[binary-encounter-Bethe (BEB) theory on Hartree-Fock orbitals with an ωB97M-V threshold] gaseous BMe2Ph, name: dimethyl(phenyl)borane (remark: not checked against measurements): total cross section for ionization by electron impact at 70 eV = 20.1 Å², total cross section for ionization by electron impact at 100 eV = 19.5 Å², total cross section for ionization by electron impact at 200 eV = 15.4 Å², total cross section for ionization by electron impact at 500 eV = 8.97 Å², total cross section for ionization by electron impact at 1000 eV = 5.43 Å²
[PBEsol] nickel (space group No. 225), pure shear stress on the (001) plane in the [110] direction (remark: past the first instability in PBEsol): bond length d of the most stretched Ni–Ni pair at a shear strain of 17.5% = 2.658 Å, bond length d of the most stretched Ni–Ni pair at a shear strain of 21% = 2.707 Å, bond length d of the most stretched Ni–Ni pair at a shear strain of 24.5% = 2.758 Å, bond length d of the most stretched Ni–Ni pair at a shear strain of 28% = 2.808 Å
[RPBE//rev-vdW-DF2] reaction Ru(Me-amd)2(CO)2* → Ru(Me-amd)(CO)2* + Me-amd* on Ru(10-15) precovered with 23.6 B per nm², 1.69 nm² cell, Me-amd: N,N'-dimethylacetamidinate (remark: the search may have missed a lower arrangement of the layer; the barrier may be too low, as DFT didn't follow the whole path): activation energy from the adsorbed reactant = 1.92 eV, reverse reaction barrier with respect to separately adsorbed products = 5.43 eV, transition-state energy relative to the gas-phase reactant = 0.51 eV
[r²SCAN] amorphous In-Ga oxide (In:Ga = 1:2), O atom (bonded to 2 In and 1 Ga; 2.94 Å from the defect) at an O vacancy (charge 0; the missing O was bonded to 1 In and 2 Ga; nearest metals In at 1.6 Å, Ga at 1.7 Å, Ga at 2.4 Å, Ga at 3.2 Å and Ga at 3.7 Å) (remark: not checked against measurements; a learned potential made the glass; with the core hole its sign may differ): initial-state O 1s core-level shift (CLS) from the mean O binding energy in the defect-free film = 0.07 eV, initial-state O 1s core-level shift (CLS) from the same atom's binding energy in the pristine structure = -0.24 eV
[r2SCAN ΔSCF on r2SCAN+rVV10 geometries] pristine molybdenum (110) substrate, N atom (in C10H24N3W; bonded to 2 C and W) of reacted W(NtBu)2(NMe2)2 (split into C10H24N3W (on Mo) and C2H6N (on Mo)), adsorbed at an areal density of 0.65/nm² (remark: its lab check passed, but had no case like this; other products may be lower): BE(N 1s) relative to the Fermi edge with single-line experimental calibration = 398.48 eV
[rev-vdW-DF2 with HSE06 band edges] ordered Mg0.125Zn0.875Se (space group No. 216), B_i, ordered alloy, chemical potentials referenced to the elemental phases (remark: a lower state may be missing; not checked against measurements): formation energy for EF in the middle of the band gap = 3.65 eV, energetically most favorable charge state, Fermi level halfway between VBM and CBM = 1 e
[rev-vdW-DF2] Ta((CH3)3CN)(HN(CH3)2)(NH) adsorbed on N-terminated ε-TaN(10-11): net charge of the adsorbed species by Bader analysis = -0.33 e, ΔWF on adsorption, 1.96 nm² per adsorbate = -0.91 eV, wavenumber of the stiffest harmonic adsorbate mode = 3332 cm-1
[PBEsol on r2SCAN geometries] zirconium carbide (space group No. 225), vacancy-mediated migration of indium, replacing zirconium, with a zirconium-site vacancy as its partner (remark: not checked against measurements): Eb(solute–vacancy), with Eb > 0 for attraction = 3.27 eV
[ωB97M-V/SMD//B3LYP-D4] aqueous cleavage of the Ge-Ge bond of Ge(OH)2-Ge on an edge of a ten-atom cage cut from germanium and capped with H, as on a (100) face (a cluster model of germanium) by OH⁻, 3 additional explicit water molecules, 1 M etchant, associative mechanism (remark: this method missed its lab check): ΔG(separated reactants → product complex) at 25 °C = 14.2 kJ mol⁻¹
[ωB97X-D3(BJ)] gaseous V(NtBu)Br3⁺, doublet, cation of: tribromo(tert-butylimido)vanadium: lowest Hirshfeld spin population among the bromine atoms = 0.03, max. Hirshfeld spin on any one Br atom = 0.30
[r²SCAN] a-InGaZnO4 (cooling rate 3 K/ps), Ga atom (bonded to 5 O; 3.72 Å from the defect) at interstitial H (charge -1; as a hydroxyl; nearest metals Zn at 2.5 Å, In at 2.6 Å, In at 2.7 Å, In at 2.7 Å and In at 2.7 Å) (remark: such values missed their lab check; a learned potential made the glass; metals trap two of the electrons, and in HSE06 such forms are almost never as stable as charge +1; includes a lasting rearrangement of the glass): C_Q(⁷¹Ga) = 22.7 MHz, quadrupole asymmetry parameter η = 0.20
[r2SCAN on PBEsol geometries] nickel monoaluminide (space group No. 221), random substitution of nickel by molybdenum, defect-to-lattice-site ratio 2.8:100, corresponding to 6% of the nickel positions: density of states at the Fermi level = 0.42 states/(eV atom)
[r2SCAN+rVV10//rev-vdW-DF2] CH2OH on Rh(111) with 11.9 preadsorbed O atoms per nm², cell cross-section 1.01 nm^2 (remark: the same calculation in rev-vdW-DF2 missed its lab check on clean surfaces; the layer rearranges into a higher form than its reference, and a lower one may exist; the slab's lower magnetic state isn't used): energy of formation from CH4(g), H2O(g) and H2(g) = 1.23 eV, E_ads − E_ads(clean surface), positive if weaker = 0.36 eV
[r2SCAN ΔSCF] amorphous oxide with a metal composition of In:Ga:Zn = 2:3:1, In atom (neighbours O at 2.05, 2.05, 2.14, 2.27 and 2.50 Å; nearest metal Ga at 3.12 Å; 2.28 Å from the defect) at an O vacancy (charge +2; the missing O was bonded to 2 In, 1 Ga and 1 Zn; nearest metals In at 2.3 Å, In at 2.6 Å, Zn at 2.7 Å, Ga at 2.7 Å and In at 3.4 Å) (remark: not checked against measurements; a learned potential made the glass; without the cell's charged background, about 0.2 eV higher per unit of positive charge): XPS chemical shift ΔEb of the In 3d level relative to its mean in the defect-free film = 0.95 eV
[LAK on r2SCAN geometries] indium zinc oxide (amorphous, 2 In per 1 Zn), In atom (neighbours O at 2.14, 2.14, 2.21, 2.23, 2.26 and 2.29 Å; nearest metal Zn at 3.02 Å; 4.92 Å from the defect) at an O vacancy with one H 3.3 Å away (charge 0; as H on metal; the missing O was bonded to 1 In and 2 Zn; the metals nearest to the vacant site are In at 2.0 Å, In at 2.0 Å, In at 2.6 Å, In at 2.7 Å and In at 3.8 Å) (remark: a learned potential made the glass; it may ionize in a larger cell; this form is never the stable one in HSE06): s-channel spin population in the atom's projector augmented-wave sphere = 0.003 electrons, p spin population ρp inside the atom's PAW sphere = 0.002 electrons, d spin density integrated over the atom's PAW sphere = 0.001 electrons
[r2SCAN + T-matrix and Boltzmann transport] monoclinic hafnium oxide, Mn_Hf, charge state -2, 5 unpaired electrons, free-carrier scattering neglected, defect concentration 1 × 10²⁰ cm⁻³, directionally averaged (remark: this method missed its lab check on dopants that give free carriers; leaves out scattering by the defect's spin or reorientation; the host's anharmonic force constants fit less well than usual): LTC at 300 K with the defect modelled solely by its mass difference ΔM = 12.4 W/(m K)
[DD-PBE0 on r2SCAN geometries] interstitial Y in amorphous SiOCN containing 11% H, average of the lowest-energy sites of the cells (remark: not checked against measurements; the glass is a bond-switching model; charge or spin leaves the guest in some cells): trap level Et − Ev (+/0) = 5.02 eV
[r2SCAN+rVV10] NiCl2(10-14) + 1 NiCl2 unit, reaction Ni(NMe3)* + 2 Cl* → NiCl2(NMe3)(g) at the added Ni atom (originally bonded to 4 Cl), 1.44 nm^2 surface supercell (remark: not checked against measurements): desorption energy of the volatile etch product = 2.07 eV
[r2SCAN ΔSCF on r2SCAN+rVV10 geometries] pristine tungsten (110) substrate, C atom (in C2H6In; bonded to 3 H and In; one of 2 alike) of the adsorbed product of the step InMe3 → InMe2* + Me*, adsorbed at an areal density of 0.88/nm² (remark: not checked against measurements; the product may have lower forms): work-function-corrected C 1s BE shift (adsorbate-free surface Φ added) relative to C coordinated to 3 H and one In in trimethylindium (TMI) vapor = -1.50 eV, initial-state part of the C 1s shift (relative to C bonded to 3 H and In in gaseous InMe3, after adding the adsorbate-free surface's work function) = 0.84 eV, final-state (screening) part of the C 1s shift (relative to C bonded to 3 H and In in gaseous InMe3, after adding the adsorbate-free surface's work function) = -2.34 eV
[r2SCAN+rVV10] wurtzite AlN(0001) capacitor with shorted MoSi2(110) electrodes, 8 cation planes thick, tetragonal MoSi2 strained to fit the film, abrupt single-domain model, polarized from bottom to top, with one N vacancy in the outermost layer at the bottom interface, one per 75 Å², neutral cell, planes counted from the interface that the polarization points away from (remark: not checked against measurements; an electrode reconstructed): layer-resolved density of states at EF for cation layer 7 = 0.0067 per eV per cation, layer-resolved density of states at EF for cation layer 8 = 0.021 per eV per cation
[r²SCAN] Ru2Al3 intermetallic (space group No. 139), freestanding 0.22-nm-thick (110)-oriented thin film, thickness of 1 atomic plane (remark: magnetic here, unlike the bulk, perhaps spuriously): largest local magnetic moment on any atom = 1.08 μ_B, minimum local magnetic moment (negative if antiparallel to the largest) = -1.08 μ_B, net magnetic moment per 5-atom cell (sum of atomic moments) = 0.00 μ_B
[RPBE//rev-vdW-DF2] the reaction Si2H6* → SiH3SiH2* + H* on Co/Si-terminated CoSi(100) precovered with 13.7 Si per nm², 1.17 nm² cell (remark: not checked against measurements): ΔE_rxn (species adsorbed separately) = -1.28 eV
[HSE06] C interstitial near the nitrided SiO2/4H-SiC interface on the polar faces, 0.4 Å into the 4H-SiC from interface 1, the Si face, (0001), of 4H-SiC against nitrided SiO2, bonded to 4 Si at charge +2, bonded to 4 Si at charge -2 (remark: one site in one model; the defect moves or rebonds away from this site): total spin magnetization in charge state -2 = 0.00 μ_B, nearest-neighbor distance of the C atom, to Si, charge state -2 = 1.851 Å, q_IAO(C), charge state -2 = -1.06 e
[ωB97M-V/SMD//B3LYP-D4] second transition state of water-phase Si-N scission in the silicon nitride model SiF3-NHSiH3 by F⁻, 2 further explicit waters, etchant at 1 mol/L, associative path; at this point: Si-O forms: Wiberg bond order between the central Si and the leaving N = 0.70, intrinsic atomic orbital (IAO) charge on the Si center = 1.96 e, IAO charge on the leaving N = -1.20 e, Wiberg bond order (WBO) of the forming silicon–oxygen bond = 0.17